DFT results

Q: What does hybrid DFT (HSE06) give for MnRh$_{2}$Al$_{3}$ intermetallic in P4/mmm (+1% equibiaxial strain in (110)) (remark: without LO-TO splitting)?
A: The highest phonon wavenumber at q = 0 (without LO–TO splitting) is 388 cm^-1.

Q: What does rVV10 give for HfSSe in P3m1?
A: The lowest q = 0 optical phonon frequency ν$_{opt}$ (minus sign if imaginary) is 10.19 cm^-1.